Calculated properties

transition-state theory on r2SCAN+rVV10 predicts that the reaction O-H* + HfCpCl3 → O-Hf(C5H5)Cl2* + HCl (HfCpCl3 = trichloro(cyclopentadienyl)hafnium) at a full inhibitor layer of aniline (bound by aniline + OH* → C6H6N* + H2O; 4.2 per nm²), less one molecule per cell, on amorphous HfO2 with 6.7 OH per nm² (1.19 nm² cell, gas at 10 Pa) (remark: not checked against measurements; from a constrained structure, not a true saddle; one patch of a glass that a learned potential made; the true top may be higher; with estimated vibrations) has a log10 of the prefactor of the reaction from the adsorbed state in s⁻¹ (250 °C) of 11.1 and a log10 of the rate constant of the reaction from the adsorbed state in s⁻¹ (250 °C) of 1.2.

transition-state theory on r2SCAN+rVV10 predicts that the reaction [C4H11O3Si]* + Ru(tmm)(CO)3 → [C4H11O3Si]Ru(tmm)(CO)2* + CO (Ru(tmm)(CO)3 = tricarbonyl(trimethylenemethane)ruthenium) at a full inhibitor layer of butyltrihydroxysilane (bound by Si(nBu)(OH)3 → SiC4H11O3* + ½ H2; 5.4 per nm²) on bare Cu(111) (1.48 nm² cell, gas at 10 Pa) (remark: not checked against measurements; from a constrained structure, not a true saddle; the reference layer relaxed to a lower form; with estimated vibrations) has a log10 of the prefactor of the reaction from the adsorbed state in s⁻¹ (250 °C) of 12.6 and a log10 of the rate constant of the reaction from the adsorbed state in s⁻¹ (250 °C) of -47.6.

transition-state theory on r2SCAN+rVV10 predicts that the reaction MoO2(acac)2 → C10H13MoO6* + H* (by C-H scission; MoO2(acac)2 = bis(acetylacetonato)dioxomolybdenum) at a full inhibitor layer of bis(dimethylamino)dimethylsilane (bound by SiMe2(NMe2)2 → SiC4H12N* + C2H6N*; 1.3 per nm²) on bare W(110) (1.48 nm² cell, gas at 10 Pa) (remark: not checked against measurements; the inhibitors move aside, over an unknown barrier; with estimated vibrations) has a log10 of the prefactor of the reaction from the adsorbed state in s⁻¹ (250 °C) of 13.1.